Computed values

crystal  space group  system  method  result
Na₂LaO₆I  #148  +1% equibiaxial strain in (112̄0)  DFT (r2SCAN)  minimum optical phonon frequency ω_min at the Γ point (imaginary modes negative) 101.0 1/cm; average ε∞ 3.392; n_avg (long-wavelength limit, mean over directions) 1.842
HfCuSn  #187  -  SevenNet-l3i5 (machine-learned potential)  minimum optical phonon frequency ω_min at the Γ point (imaginary modes negative) 85.30 1/cm